crystal & case & functional & remark & result \\
\hline
bare Cu(111) & reaction HfCp(NMe2)3 → Hf(C5H5)(NMe2)2* + NMe2* (HfCp(NMe2)3 = (cyclopentadienyl)tris(dimethylamido)hafnium) at a full inhibitor layer of butanethiol (bound by BuSH → C4H9S* + ½ H2; 6.1 per nm²), 1.48 nm² cell, gas at 10 Pa & transition-state theory on r2SCAN+rVV10 & not checked against measurements; a surface atom is drawn up, over an unknown barrier; from a constrained structure, not a true saddle; includes a rearrangement of the surface; the inhibitors move aside, over an unknown barrier; with estimated vibrations & Arrhenius activation energy of the reaction from the adsorbed state (250 °C) 3.21 eV; log10 of the prefactor of the reaction from the adsorbed state in s⁻¹ (250 °C) 9.8; log10 of the rate constant of the reaction from the adsorbed state in s⁻¹ (250 °C) -21.1; log10 of the reaction probability per collision (250 °C) -36.7 \\
methylated a-SiO$_{2}$ (SiOCH model) with 2.8 Si-CH$_{3}$ and 1.4 OH per nm² & reaction [C4H10O3P]* + Ru(tmm)(CO)3 → [C4H10O3P]Ru(tmm)(CO)2* + CO (Ru(tmm)(CO)3 = tricarbonyl(trimethylenemethane)ruthenium) at a full inhibitor layer of butylphosphonic acid (bound by BuPO3H2 + OH* → PC4H10O3* + H2O; 0.7 per nm²), 1.45 nm² cell & ωB97M-V//r2SCAN+rVV10 & not checked against measurements; one patch of a glass that a learned potential made; the slab may have a lower form & reaction energy (from the separated reactants to the adsorbed products) 0.77 eV; reaction energy (from the separated reactants to the separated products) 0.80 eV \\